Calculated properties

Compound	Case	Method	Remark	Segregation energy from a substitutional site in bulk Ir (negative if bound) [eV]
S at the Σ3 (111)[1-10] symmetric tilt grain boundary in fcc Ir	substituting for Ir 0.4 Å from the boundary plane, one solute atom per 0.77 nm²	r2SCAN meta-GGA	this method missed its lab check	-0.21
fluorine at the coincidence-lattice interface of iridium (111) with the nitrogen-terminated (111) face of TiN	substituting at the Ir site of greatest compression, areal density one solute per 1.02 nm², 16:13 cell matching, rotation angle 13.9°, TiN in-plane strains of 0.8% and 0.8%	r2SCAN meta-GGA	not checked against measurements; an idealized interface, with no sites tried inside the TiN	-0.92